Calculations on amorphous Zr41Si11N48 with one Zr atom replaced by W (avg. over sites) with r2SCAN meta-GGA (remark: not checked against measurements; a learned potential made the glass; some hops don't start from their lowest state; sites were chosen for an easy hop of the host's atom) yield a vacancy exchange barrier with a neighboring Zr vacancy of 1.99 eV.